First-principles data

- amorphous In-Zn oxide (In:Zn = 1:1), Zn atom (bonded to 4 O at 1.90 to 2.01 Å), defect-free, quenched sample 4: LAK on r2SCAN geometries (remark: such values missed their lab check; a learned potential made the glass) nuclear quadrupole coupling constant C_Q of ⁶⁷Zn 25.3 MHz
- bimolecular gas-phase exchange WO₂Cl₂ + Si₂H₆ → WH(O)₂Cl + SiH₃SiH₂Cl: PBE0-D3(BJ)//ωB97X-D3(BJ) (remark: not checked against measurements) reaction enthalpy ΔHr (298 K) 45.0 kJ mol⁻¹
- Pd3In (Pm-3m): PBEsol + Boltzmann transport (remark: the same calculation in r2SCAN missed its lab check) ρph(295 K) 10.4 micro-ohm cm, ρph(373 K) 13.3 micro-ohm cm, ρph(673 K) 24.1 micro-ohm cm
- am-HfO₂ with a surface OH concentration of 6.7 per nm², F atom (bonded to C, and to Hf of the surface) of intact adsorbed hexafluoroacetylacetone (enol), adsorbate coverage of 0.84 per nm²: r2SCAN+rVV10 (remark: one small patch, and a learned potential made the glass; at best metastable, as a reacted form is lower; a bond of the surface opens) bonded F–C distance 1.38 Å, distance from adsorbate F to the bonded surface Hf atom 2.46 Å, height h above the top non-H atom of the adsorbate-free slab 0.1 Å
- reaction MoH2Cp2(g) + 10 H2O(g) → Mo(s) + 10 CO(g) + 16 H2(g): optB88-vdW//rev-vdW-DF2 (remark: this method missed its lab check, putting depositions too far uphill) electronic energy change of the reaction, ΔE 14.54 eV, reaction free energy at 200 °C with each gas at 1 bar 1.79 eV, reaction free energy at 300 °C with each gas at 1 bar -0.19 eV, reaction free energy at 400 °C with each gas at 1 bar -2.20 eV
- IrAl (Pm-3m, #221), aluminum antisite on the iridium site: PBEsol + dilute-defect thermodynamics (remark: not checked against measurements; pairs of vacancies form at almost no cost in this crystal) apparent defect formation energy at 300 °C, stoichiometric composition 3.01 eV, Arrhenius formation energy at 300 °C in Al-rich material (0.2 at.% excess Al) 2.79 eV, Arrhenius formation energy at 300 °C in Ir-rich material (0.2 at.% excess Ir) 3.23 eV
- the first transition state in the aqueous cleavage of the Si-O bond of SiF3-OSi(OH)3 (a cluster model of SiO2) by HF2⁻, 3 further explicit waters, etchant at 1 mol/L, associative path; at this point: Si-F forms and H transfer: B3LYP-D4/C-PCM r(Si–O_leaving) 1.592 Å, absolute value of the imaginary frequency 143 cm-1, d(Si–F) of the forming bond 2.298 Å, angle between the forming bond and the leaving-group bond 83 degrees
- t-phase ZrO₂ (P42/nmc) with 6.25% Gd (cation-site basis) and 1.56% compensating O vacancies (O-site basis), Zr₃₀Gd₂O₆₃ SQS supercell, one configuration, matched to the polar phase's (111) plane at 0% biaxial strain, own lowest-energy orientation: HSE06 on r2SCAN+rVV10 geometries (remark: not checked against measurements; 4f levels left out) calculated VBM–CBM gap (counting any defect levels) 5.66 eV
- low-density a-InGaZnO₄ model with ρ = 5.24 g·cm⁻³, O atom (bonded to 1 In, 2 Ga and 1 Zn at 1.93 to 2.27 Å), melt-quench model no. 3, without defects: LAK on r2SCAN geometries (remark: such values missed their lab check; a learned potential made the glass) oxygen-17 quadrupolar coupling C_Q 1.03 MHz
- pre-reactive complex for the silylation reaction RhCl(CO)₂ + SiH₄ → Rh(SiH₃)(CO)₂ + HCl in the gas phase, 2S+1 = 1: ωB97M-V//ωB97X-D3(BJ) (remark: not checked against measurements) enthalpy at 298 K with respect to the infinitely separated reactants -76.8 kJ mol⁻¹
- two-atom system of uncharged B and Ag in free space, lowest-energy electronic state found: scalar-relativistic r2SCAN HOMO eigenvalue at an interatomic distance of 0.4 Å -4.88 eV, HOMO eigenvalue at an interatomic distance of 0.45 Å -4.99 eV, HOMO eigenvalue at an interatomic distance of 0.5 Å -5.06 eV, HOMO eigenvalue at an interatomic distance of 0.6 Å -4.25 eV, HOMO eigenvalue at an interatomic distance of 0.7 Å -4.33 eV, HOMO eigenvalue at an interatomic distance of 0.8 Å -4.29 eV
- HCOOH(ads) → CHOH(ads) + O(ads) on Ru(0001) at a CO precoverage of 5.9 nm⁻², 1.02 nm² surface supercell: optB88-vdW//rev-vdW-DF2 (remark: the same calculation in rev-vdW-DF2 missed its lab check on clean surfaces' barriers; any barrier to entering the layer is left out) transition-state energy referenced to the vapor-phase reactant -0.03 eV
- m-ZrO₂ (111) slab in vacuum (P21/c, 5 cation layers), HCl coverage of 3 per 49 Å² on each side: one-shot HSE06 on r2SCAN+rVV10 orbitals and geometries (remark: not checked against measurements; sensitive to the arrangement of H; the k-mesh can miss a band edge) ionization energy averaged over both surfaces 8.43 eV, χ (mean of both faces) 3.55 eV, calculated VBM–CBM gap (counting any surface states) 4.87 eV
- CoSi₂ (Fm-3m, #225), off-center O on the Si site: LAK + defect scattering theory (remark: not checked against measurements) residual resistivity per atomic percent in the dilute limit 18.4 μΩ cm per at.%
- (101) surface of α-cristobalite SiO₂ with 4.9 single Si-OH groups per nm², reaction O-H* + MoCl5 → O-MoCl4* + HCl, 1.63 nm² surface unit cell: rev-vdW-DF2//r2SCAN+rVV10 (remark: r2SCAN+rVV10 missed its lab check on barriers; a higher saddle may lie on the way) transition-state level, with the zero of energy at the separated reactants -0.82 eV
- amorphous In-Ga-Zn-O (In:Ga:Zn = 4:2:3), O atom (of a hydroxyl; neighbours Zn at 1.94 Å (which has 5 O), In at 2.11 Å (5 O); H at 1.017 Å; 1.02 Å from the defect) at interstitial H (charge +1; as a hydroxyl; nearest metals Zn at 2.3 Å, In at 2.4 Å, Ga at 2.5 Å, Zn at 2.7 Å and In at 3.0 Å), broadening width 1 eV, energies corrected to reproduce the experimental peak in ZnO: r2SCAN with a full core hole (remark: such values missed their lab check; a learned potential made the glass; includes a lasting rearrangement of the glass) E_onset (O K-edge, σ = 0.25 Mb) 533.13 eV, centroid energy of the O K-edge absorption spectrum between 528 and 548 eV 539.61 eV, O K-edge XAS peak position (1st of 3 peaks) 535.0 eV, position of the 2nd of 3 oxygen K-edge absorption peaks 537.4 eV, energy of the 3rd of 3 absorption maxima at the oxygen K edge 540.2 eV
- single Mo atom on freestanding 1H-MoTe₂ monolayer with an Te divacancy formed by removing the top and bottom Te atoms of one column: rev-vdW-DF2 on r2SCAN+rVV10 geometries (remark: not checked against measurements; the top is a crossing of two electronic states; leaving the opening costs more) penetration barrier through the sheet from the landing site 0.81 eV
- Ir (Fm-3m, #225), self-supporting film (orientation (110), thickness 1.09 nm), slab of 8 atomic layers, ordered F adlayer (9.5 atoms/nm²) on the top surface: PBEsol + non-self-consistent spin-orbit coupling on rescaled r2SCAN geometries (remark: functionals differ widely on its moments) DOS at EF per conductor atom 1.19 states/(eV atom)
- two-atom system of uncharged Ne and Rh in free space, most stable electronic state found, E = 0 for the dissociated atoms: scalar-relativistic ωB97M-V (remark: not checked against measurements) pair potential V(r) at r = 1.1 Å 45.13 eV, pair potential V(r) at r = 1.2 Å 28.72 eV, pair potential V(r) at r = 1.3 Å 18.10 eV, pair potential V(r) at r = 1.4 Å 11.29 eV, pair potential V(r) at r = 1.5 Å 7.044 eV, pair potential V(r) at r = 1.6 Å 4.414 eV
- free-standing θ-Al₂O₃(100) slab (C2/m) with 6 cation layers, 11.8 × 2.9 × 5.6 Å cell setting, 2×1 lateral supercell, uptake of 2 NH₃ per 33 Å² of each surface: r2SCAN+rVV10 (remark: not checked against measurements) E_surf (mean of both faces, relative to the crystal and free NH3 at 0 K) 0.26 J m-2, energy with respect to the bulk α phase (corundum, R-3c) and gas-phase NH₃ at 0 K 121.0 meV per cation, energy of the crystal that it was cut from relative to the bulk α (corundum, R-3c) phase 76.9 meV per cation, energy of adsorption on the initially bare film, per NH₃ (negative when energetically favoured) -0.751 eV
- Cd (P63/mmc), I2 stacking fault on (0001): r2SCAN (remark: rough) normal displacement across the fault (positive for expansion) 0.10 Å
- SiO₂ on polar 4H-SiC surfaces, C atom (bonded to 3 Si at 1.78 to 1.79 Å; 0.0 Å from the defect's centre; 0.8 Å into the 4H-SiC from the interface at the C face (000-1) of 4H-SiC) at a C dangling bond (backed by three Si) (charge -1; 0.8 Å into the 4H-SiC from the interface at the C face (000-1) of 4H-SiC) in a stack: r2SCAN ΔSCF on HSE06 geometries (remark: atoms' shifts narrowly missed their lab check; one small model of the interface) EB(C 1s, with defect) − EB(C 1s, same atom without defect) -2.39 eV
- gas-phase reaction Al(C2H5)2F → Al(C2H5)F + C2H5: a collision-limit estimate on CCSD(T)//PBE0-D3(BJ) with Lindemann falloff (remark: not checked against measurements) log10 of the upper-bound rate coefficient in s⁻¹ (300 °C, 100 Pa N₂ buffer gas) -9.6
- dissociation step CH₂C(ad) → CH₂(ad) + C(ad) on RhSi(011) with silicon termination (MnP-type unit cell with b < a < c): r2SCAN+rVV10//rev-vdW-DF2 (remark: the same calculation in rev-vdW-DF2 missed its lab check) Ea from the adsorbed reactant 2.27 eV
- reaction [WO₂(OH)₂(H₂O)₂] + C₃H₄O₄ ⇌ [WO₂(C₃H₃O₄)(OH)(H₂O)] + 2 H₂O in aqueous solution, ligand, in any protonation state: malonate: PBE0-D3(BJ)/SMD//B3LYP-D4 with 12 explicit outer waters (remark: not checked against measurements, and ωB97M-V/SMD's mean absolute error on binding constants is 1.8 log units) base-10 logarithm of the equilibrium constant at 25 °C 1.4
- gaseous NiS, name: nickel monosulfide: ωB97M-V without VV10//ωB97X-D3(BJ) electric dipole moment 4.70 D
- Si, carbon interstitial paired with an oxygen interstitial, charge +1, spin 1/2, about Cs symmetry, nucleus: C with 3 Si at 1.79 to 1.82 Å, part of the defect and with the most spin: r2SCAN on HSE06 geometries (remark: sensitive to the k-mesh) site spin magnetisation (Voronoi-cell integration) 0.509 electrons
- Li (single atom) / free-standing pristine hexagonal SiO₂ bilayer, at its landing site: r2SCAN+rVV10 Bader charge of Li 0.72 e, m_Hirshfeld(Li) 0.17 μB, total spin moment M_tot 1 μB, minimum Li–O separation 2.08 Å, minimum Li–Si separation 2.70 Å
- CaF2-type PtAl₂: PBEsol unit cell dimension a 5.8964 Å; vs observed: a = 5.922 Å (cubic)
- wurtzite AlN (P63mc), Ga on Al's site next to O on N's site, in its lowest form at each charge: DD-r2SCAN (remark: not checked against measurements) lowest eigenvalue of the elastic dipole tensor in charge state -1, with the Fermi level at the VBM (positive for lattice expansion) 2.6 eV, second-largest principal value of the elastic dipole tensor Pij at q = -1 with the Fermi level at the valence band edge (positive sign for expansion) 8.7 eV, elastic dipole tensor, max. principal value (q = -1, EF at VBM, > 0 for expansion) 15.9 eV
- 4H-SiC (P6₃mc, #186), nitrogen dopant on a carbon site paired with a hydrogen interstitial, 4H polytype, charge +1, spin 1/2, on the quasi-cubic site of C, about Cs symmetry, nucleus: Si with 4 C at 1.88 to 1.91 Å and 1 H at 2.00 Å, 2.0 Å from the atom with the most spin: r2SCAN on HSE06 geometries (remark: this charge is never the stable one; the isotropic part lacks core polarization) ²⁹Si isotropic hyperfine coupling constant -44.7 MHz, anisotropic part b of the silicon-29 hyperfine interaction (where A∥ = a + 2b) 0.86 MHz
- amorphous In-Ga-Zn-O (In:Ga:Zn = 1:3:2), O atom (bonded to 2 In, 1 Ga and 1 Zn; 3.68 Å from the defect) at interstitial H (charge +1; as a hydroxyl; nearest metals Zn at 2.5 Å, In at 2.5 Å, Ga at 2.5 Å, Zn at 2.6 Å and In at 2.7 Å): LAK on r2SCAN geometries (remark: such values missed their lab check; a learned potential made the glass) oxygen-17 quadrupolar coupling C_Q -2.84 MHz